the gadolinium nickel phosphide GdNiP (P6₃/mmc, no. 194) was studied in HSE, where its max. atomic spin moment ms equals 7.145 μ_B.

the iron aluminum oxide FeAlO₄ (I4₁md, no. 109) was studied in GGA-PBEsol (remark: not the ground state), where its max. atomic spin moment ms equals 2.002 μ_B.